- FrCuF3 [P4/mbm]: r²SCAN electron density of states mass 4.3 m_e, effective density of conduction states at 300 K 2.3e+20 per cm³, distance to the next conduction band of its spin 0.04 eV, hole mass 5.5 m_e, hole density of states mass 4.9 m_e, effective density of valence states at 300 K 2.7e+20 per cm³
- PtAgAu intermetallic [C2/m, no. 12]: r²SCAN mean Bader basin volume (Pt) 17.6 Å³, mean Bader basin volume (Ag) 14.7 Å³, mean Bader basin volume (Au) 17.5 Å³
- C54 TiSi2 [Fddd]: r²SCAN permittivity at 633 nm (ε1) 6.9, permittivity at 633 nm (ε2) 20
- Zn3GaB6PO12 [R3m, no. 160]: r²SCAN electron effective mass 0.61 m_e
- strontium silver germanide (Sr3Ag4Ge4) [Immm, no. 71]: r²SCAN plasma frequency 4.01 eV, rms Fermi velocity 6.11 ×10⁵ m/s, resistivity times mean free path 19.3 ×10⁻¹⁶ Ω m², lowest plasma frequency 3.83 eV, highest plasma frequency 4.22 eV, resistivity times mean free path along best axis 17.6 ×10⁻¹⁶ Ω m²
- cesium lanthanum magnesium telluride (CsLaMgTe3) [Cmcm, no. 63]: r2SCAN+rVV10 distance to the next valence band 0.00 eV
- NiPd5Zn2 intermetallic [Pbam, no. 55]: r²SCAN formation energy -0.32 eV/atom
- Ca2InSn5 intermetallic [Pbam, no. 55]: r²SCAN states at Fermi level with spin-orbit coupling 0.45 per eV per atom